First-principles data

- ZnTe(110) covered by TiSi: r2SCAN γ_int 0.940 J/m2
- CaH₂(001) covered by PtGe(011): r²SCAN+rVV10 (remark: this method failed a lab check: work of separation) ideal work of separation (W_sep) 1.40 J/m2
- hexagonal MoTe₂(0001) covered by SnSe(100) [Pnma]: r²SCAN+rVV10 ideal work of separation (W_sep) 0.391 J/m2, shortest distance across the interface 3.63 Å, potential step due to the interface dipole -0.00509 eV
- KMnF₃(100)/Si(100): r²SCAN+rVV10 with HSE06 band edges band offset VBM(KMnF₃) − VBM(Si) -2.45 eV, band offset CBM(KMnF₃) − CBM(Si) 1.51 eV
- P6/mmm HfB2(0001) on Cmcm CaSO4(001): r²SCAN+rVV10 shortest distance across the interface 2.17 Å, potential step due to the interface dipole 1.81 eV
- K₂S₃(010) covered by orthorhombic BiVO₄(010): r²SCAN+rVV10 ideal work of separation (W_sep) 0.517 J/m2, shortest distance across the interface 2.68 Å, potential step due to the interface dipole 2.15 eV
- I41/a SrWO4(001) on Fm-3m LiBr(100): r²SCAN+rVV10 ideal work of separation (W_sep) 0.751 J/m2, shortest distance across the interface 1.98 Å, potential step due to the interface dipole -0.378 eV
- AgInS₂(101) covered by CoSi(110): r²SCAN+rVV10 shortest distance across the interface 2.11 Å, potential step due to the interface dipole 0.134 eV
- Ta₂ZnBa₃O₉ [P-3m1]: r2SCAN cell volume per atom 14 Å³/atom
- SrZrO3/SrSnO3 on LaScO3(001): a dielectric-dependent hybrid+SOC (remark: this method failed a lab check: barrier for electrons) band offset CBM(SrSnO₃) − CBM(SrZrO₃) -1.75 eV
- Ru(0001) covered by Sm(0001): r²SCAN+rVV10 ideal work of separation (W_sep) 3.92 J/m2, shortest distance across the interface 2.61 Å, V_CPD -1.74 eV
- TaAs₂(100)/InAs(110) interface: r²SCAN+rVV10 with HSE06 band edges (remark: this method failed a lab check: a barrier's change between two metals on one substrate) n-SBH -0.302 eV, p-SBH 0.593 eV
- Imma Zn2SnO4(010) [spinel (110)] on F-43m ScNiSb(110): r²SCAN+rVV10 ideal work of separation (W_sep) 2.73 J/m2, shortest distance across the interface 1.99 Å, potential step due to the interface dipole 0.0721 eV
- YbPd(110)/cubic CdS(110) interface: r²SCAN+rVV10 with HSE06 band edges (remark: this method failed a lab check: a barrier's change between two metals on one substrate) n-SBH -0.0454 eV, p-SBH 2.16 eV
- ZnV₂O₆(001)/SiGe(110): r²SCAN+rVV10 with HSE06 band edges band offset VBM(ZnV₂O₆) − VBM(SiGe) -2.86 eV, band offset CBM(ZnV₂O₆) − CBM(SiGe) -0.283 eV
- t-HfO₂(100) covered by Si(100), fit 2: r²SCAN+rVV10 ideal work of separation (W_sep) 1.57 J/m2, shortest distance across the interface 1.66 Å, potential step due to the interface dipole 1.91 eV
- WGe2 on InGaAs2(110): r²SCAN with HSE06 band edges (remark: this method failed a lab check: a barrier's change between two contacts on one III–V crystal; this method failed a lab check: a barrier's change between two nitrides or other such compounds on Si or Ge) n-SBH -0.0891 eV, p-SBH 0.608 eV
- HfTaRe2 [Fm-3m]: r2SCAN modulus of rigidity 119 GPa, elastic modulus 310 GPa
- PbS(100) covered by Pb(111): r²SCAN+rVV10 (remark: this method failed a lab check: work of separation) ideal work of separation (W_sep) 0.591 J/m2
- P-4m2 Si3Ge(112) [diamond structure (110)] on Pnma YF3(010): r²SCAN+rVV10 ideal work of separation (W_sep) 0.463 J/m2, shortest distance across the interface 1.70 Å, potential step due to the interface dipole 0.826 eV
- Bi₂S₃(100) covered by zinc-blende BN(110), fit 2: r²SCAN+rVV10 ideal work of separation (W_sep) 0.397 J/m2, shortest distance across the interface 2.15 Å, potential step due to the interface dipole 0.879 eV
- Sn₂InCo₃ [P-6m2], partner: Zn(0001), face: (0 0 1): r²SCAN+rVV10 W_ad on Zn(0001) (r²SCAN+rVV10) 2.27 J/m2, wetting ratio with the zinc (0001) surface calculated using r2SCAN with the rVV10 van der Waals correction 1.905
- P4/nmm PbBrF(001) on P63/mmc MoSe2(0001): r²SCAN+rVV10 ideal work of separation (W_sep) 0.246 J/m2, shortest distance across the interface 3.65 Å, potential step due to the interface dipole -0.00934 eV
- Pd(111) covered by Mo₂C(101), fit 3: r²SCAN+rVV10 ideal work of separation (W_sep) 4.31 J/m2, shortest distance across the interface 2.12 Å, V_CPD -1.31 eV